Simulation summary

Cu (Fm-3m), Zn-C pair (Zn on Cu's site and interstitial C), 108-site supercell, 2.03 Å apart, sharing 4 host neighbours, C beside 5 Cu; r2SCAN meta-GGA; minimum C-Cu distance: 1.89 Å
Al(Me-amd)Cl<sub>2</sub> on RhAl(110), mixed Al/Rh termination, Me-amd: N,N'-dimethylacetamidinate; detailed balance with unit sticking on rev-vdW-DF2 (remark: this method missed its lab check on binding energies); common logarithm of the desorption rate coefficient k<sub>des</sub> in s⁻¹ at 200 °C: 1.9; common logarithm of the desorption rate coefficient k<sub>des</sub> in s⁻¹ at 300 °C: 5.2; common logarithm of the desorption rate coefficient k<sub>des</sub> in s⁻¹ at 400 °C: 7.4
gaseous ZrCp2Cl⁻, singlet, anion of: chlorobis(cyclopentadienyl)zirconium; B2GP-PLYP-D3(BJ)//ωB97X-D3(BJ) (remark: a ground state's spin is unsure); electronic energy of the triplet state with respect to the singlet state: 0.18 eV
α-quartz SiO<sub>2</sub> (P3<sub>2</sub>21), B<sub>Si</sub>–P<sub>Si</sub> center, charge 0, C1 symmetry, local vibrational mode: the 6th highest of 6, in a phonon gap; r2SCAN meta-GGA (remark: its lab check passed, but had no case like this); harmonic wavenumber ν̃: 923 cm-1; harmonic wavenumber ν̃ after ¹¹B → ¹⁰B isotope substitution of the defect boron atom: 931 cm-1
unsupported 6-cation-layer slab model of the rutile (P42/mnm) GeO<sub>2</sub> (101) surface, (2×1) cell, 1 H<sub>2</sub>O(ads)/46 Å² on each side; r²SCAN+rVV10 (remark: not checked against measurements); E<sub>rel</sub> (refs. bulk P42/mnm rutile and free H<sub>2</sub>O, 0 K): 348.3 meV per cation
dissociative attachment process e + HfCl<sub>3</sub>Br → Br + HfCl<sub>3</sub>⁻ in the gas phase; B2GP-PLYP-D3(BJ)//ωB97X-D3(BJ) (remark: not checked against measurements); 0 K thermochemical threshold energy: 3.28 eV
VSi<sub>2</sub> (P6<sub>2</sub>22), point defect Pt<sub>Si</sub>; r²SCAN + defect scattering theory (remark: not checked against measurements; only the initial slope, as a whole at.% may add far less); direction-averaged residual resistivity per atomic percent in the dilute limit: 69.6 μΩ cm per at.%; dρ_0,a/dc (c → 0): 81.1 μΩ cm per at.%; specific residual resistivity along the c axis (dilute limit): 46.6 μΩ cm per at.%
ordered In<sub>0.75</sub>Al<sub>0.25</sub>As (P-43m), point defect Sb<sub>Al</sub>, ordered alloy, chemical potentials referenced to the elemental phases; HSE06 hybrid DFT (remark: not checked against measurements); E<sub>form</sub> (E<sub>F</sub> at midgap): 2.14 eV; preferred defect charge q with the electron chemical potential at mid-gap: 2 e; defect formation energy at the valence band maximum (q = +2): 1.10 eV; defect formation energy at the valence band maximum (q = +1): 1.81 eV